DFT results

Q: What does r²SCAN shifted to the HSE06 gap give for RbDy2CuSeS3 in Cmcm (remark: 4f levels left out)?
A: The calculated onset–gap separation (E_onset − E_gap) is 0.45 eV, the direct optical absorption onset E_onset at 10 μm⁻¹ is 3.56 eV, the direct absorption coefficient at 589 nm is 0.77 per μm and the ideal PCE at 0.5 μm absorber thickness (direct transitions only) is 10.9 %.

Q: What does r²SCAN+rVV10 shifted to the HSE06 gap give for NaCu2TeCl8 in P-1?
A: The calculated onset–gap separation (E_onset − E_gap) is 0.06 eV, the direct optical absorption onset E_onset at 10 μm⁻¹ is 0.89 eV, the direct absorption coefficient at 589 nm is 1.4 per μm and the ideal PCE at 0.5 μm absorber thickness (direct transitions only) is 21.2 %.

Task: estimate the r²SCAN+U+rVV10 shifted to the HSE06 gap result for ordered VI1.5Br1.5 in Pm.
Answer: calculated onset–gap separation (E_onset − E_gap) 0.14 eV, direct optical absorption onset E_onset at 10 μm⁻¹ 2.29 eV, direct absorption coefficient at 589 nm 5.2 per μm and ideal PCE at 0.5 μm absorber thickness (direct transitions only) 21.5 %

Task: estimate the r²SCAN+rVV10 shifted to the HSE06 gap result for RbLuZnTe2S in Cmcm.
Answer: calculated onset–gap separation (E_onset − E_gap) 0.21 eV, direct optical absorption onset E_onset at 10 μm⁻¹ 3.03 eV, direct absorption coefficient at 589 nm 0.36 per μm and ideal PCE at 0.5 μm absorber thickness (direct transitions only) 17.5 %